DFT-r2SCAN run on fergusonite cerium niobate, (010) slab, 5.6 Å thick layer finished: net spin moment = 0.17 Bohr magnetons per atom
DFT-r2SCAN run on Pt6Ni2Al (C2/m), (100) surface, 8.1 Å film finished: net spin moment = 0.41 Bohr magnetons per atom
DFT-r2SCAN run on Co3PdNi2 (P3m1), (11-20) surface, 7.6 Å film finished: net spin moment = 1.26 Bohr magnetons per atom
DFT-HSE06 run on NiBiO4 (I41md), (110) slab, 4.7 Å thick layer finished: net spin moment = 0.17 Bohr magnetons per atom